First-principles data

Q: What does RPBE at r²SCAN's lattice give for C on Si's site next to O on N's site in β-Si3N4 (P63/m) (charge -2, C1 symmetry)?
A: The ⟨d(O–Si)⟩ over 2 Si neighbors of the defect O is 1.627 Å and the ⟨d(C–N)⟩ over 2 N neighbors of the defect C is 1.454 Å.

Task: estimate the RPBE at r²SCAN's lattice result for Se on Si's site next to interstitial O in diamond cubic Si (Fd-3m) (charge 0, Cs symmetry).
Answer: average distance between the defect O and its 2 neighbouring Si atoms in a supercell of 64 lattice sites sampled at a single k-point 1.637 Å